Calculated properties

compound & space group & method & net magnetic moment [μB/atom] \\
\hline
La2NiO6Ru & R-3 & r²SCAN+U & 0.0 \\
CuMnBr6 & C2/m & r²SCAN+U+rVV10 & 0.2 \\